Computed values

Within DFT-PBE, GaAlPBi in P1 is found to have a formation enthalpy of -0.12 eV/atom.
NaLaS2 in I41/amd (started as I41/amd) was studied in PBE+D3(BJ) (remark: doubtful: it includes the strain energy of another functional's geometry), where its formation enthalpy equals -2.00 eV/atom.
Within DFT (r2SCAN), VWCN in P3m1 (remark: doubtful: it includes the strain energy of another functional's geometry) is found to have a formation enthalpy of -0.65 eV/atom.
Within RPBE, ZrTa2MoSi8 in C222 (remark: doubtful: it includes the strain energy of another functional's geometry) is found to have a formation enthalpy of -0.41 eV/atom.
ScMn6Sn6 in P6/mmm was studied in DFT-PBEsol (remark: doubtful: it includes the strain energy of another functional's geometry), where its formation enthalpy equals -0.16 eV/atom.
When Ta2O5 (phase not stated) is measured, the formation enthalpy is -2050 kJ/mol (298 K). Within AM05, Ta2O5 (tantala) in P-1 is found to have a formation enthalpy of -2.87 eV/atom.
Within AM05, TaNi3Cu3Ga in Pmmm is found to have a formation enthalpy of -0.08 eV/atom.
Within DFT-PBEsol, In2Ga3Al3N8 in Cm (remark: doubtful: it includes the strain energy of another functional's geometry) is found to have a formation enthalpy of -0.68 eV/atom.
Within PET-OMat-S (machine-learned potential), TaNb4P5 in Amm2 is found to have a formation enthalpy of -0.98 eV/atom.
CdHgSeTe in R3m was studied in PBE+D3(BJ), where its formation enthalpy equals -0.27 eV/atom.
As measured, Y2O3 (cubic, Ia-3) has a formation enthalpy of -455.4 kcal/mol (298 K). Within DFT (LDA), Y2O3 (yttria) in R-3c is found to have a formation enthalpy of -3.89 eV/atom.
Hf3Co4Ni2Si6 in Fmmm was studied in DFT-PBEsol, where its formation enthalpy equals -0.83 eV/atom.
Within DFT (r2SCAN), In2NP in P-3m1 is found to have a formation enthalpy of 0.34 eV/atom.
Within MACE-MPA-0 (machine-learned potential), SrAu2O4 in I41/a is found to have a formation enthalpy of -1.21 eV/atom.
VRu2NbO8 in Pm was studied in DFT-PBEsol, where its formation enthalpy equals -1.86 eV/atom.
Nb3AsP2 in Cm was studied in PET-MAD-S 1.6 (machine-learned potential), where its formation enthalpy equals -1.00 eV/atom.
ScV3As5 in P-62m was studied in DFT (r2SCAN) (remark: doubtful: it includes the strain energy of another functional's geometry), where its formation enthalpy equals -0.16 eV/atom.
Within DFT (r2SCAN), MnPO4 (manganese(III) phosphate) in Cmcm (remark: doubtful: it includes the strain energy of another functional's geometry) is found to have a formation enthalpy of -2.31 eV/atom.
NiIn3 in Pm-3m was studied in PET-OMat-S (machine-learned potential), where its formation enthalpy equals 0.21 eV/atom.
In experiments on SiO2 (P41212), the formation enthalpy is -909 kJ/mol, or -3.14 eV/atom (α-cristobalite, 298 K). α-cristobalite silica in P41212 was studied in PBE+D3(BJ) (remark: doubtful: it includes the strain energy of another functional's geometry), where its formation enthalpy equals -2.82 eV/atom.
SiSSe in P3m1 was studied in DFT-PBEsol (remark: doubtful: it includes the strain energy of another functional's geometry), where its formation enthalpy equals -0.49 eV/atom.
Within SevenNet-0 (machine-learned potential), Mg2TiSiO6 in R3 is found to have a formation enthalpy of -2.83 eV/atom.
Hf3TaC4 in P4/mmm was studied in PET-MAD-S 1.6 (machine-learned potential), where its formation enthalpy equals -1.04 eV/atom.
Ag2AlGaSe4 in Ama2 was studied in DFT-PBE, where its formation enthalpy equals -0.46 eV/atom.